Simulation summary

When Mg3VO4 (space group Pm-3m) (ion: O, by: vacancy, charge: 0, directions: 1) is calculated with r²SCAN+U (on a learned potential's structures, which DFT didn't relax again where its forces were small, with any size correction from that potential's own relaxations), the migration barrier for O by vacancies in a neutral cell along the easiest path is 4.65 eV.
We ran r²SCAN (on a learned potential's structures, which DFT didn't relax again where its forces were small, with any size correction from that potential's own relaxations) on Pt3MgO6 (space group Cmmm) (ion: O, by: vacancy, charge: 0, directions: 1) and found that its migration barrier for O by vacancies in a neutral cell along the easiest path is 2.99 eV.